diamond cubic Si, substitutional Pd impurity, charge +1, spin 1/2, about C3v symmetry, nucleus: Si with 4 Si at 2.35 to 2.36 Å, 3.76 Å from the atom with the most spin, mean of 3 alike | HSE06 | net unpaired spin inside the atomic Voronoi polyhedron: 0.032 electrons | s-orbital spin population in the atom's PAW sphere: 0.002 electrons | net p-electron spin within the atom's projector augmented-wave sphere: 0.013 electrons | d-orbital spin population in the atom's PAW sphere: 0.001 electrons